Compound; Symmetry; Case; Functional; Result
K2RbBiF6; R3; +2% biaxial strain in the (11-20) plane; DFT (PBEsol); "min. optical phonon freq. at Γ (imag. as negative) 74.48 cm⁻¹; relative permittivity εr (electronic contribution, averaged over directions) 2.174; static refractive index n(0) averaged over directions 1.474"
monoclinic Ag2HgGeS2Te2; No. 5; -; DFT (PBEsol); B0 46 GPa